1. pristine ruthenium (0001) substrate, surface Ru atom (bonded to 9 Ru, and to C and Si of the adsorbate; 0.1 Å above the adsorbate-free surface's top heavy atom) beside the adsorbed product of the step SiMe3* → SiMe2* + Me* (earlier: SiMe3(NMe2) dissociates at its bond to NMe2), adsorption density 0.99 nm⁻²: r²SCAN on r²SCAN+rVV10 geometries (remark: the product may have lower forms) Ru Bader charge (ground state) 0.04 e, final-state Bader charge of Ru, including the core-hole charge -0.23 e
2. RuAl(110) (clean surface), surface Ru atom (bonded to 6 Al and 4 Ru, and to F of the adsorbate; level with the adsorbate-free surface's top heavy atom) beside reacted ClF3 (split into Cl (on Al and Ru), F (on Al and Ru) and 2 × F (on Al)), adsorption density 1.00 nm⁻²: r²SCAN on r²SCAN+rVV10 geometries (remark: other products may be lower) Ru Bader charge (ground state) -1.48 e, final-state Bader charge of Ru, including the core-hole charge -1.37 e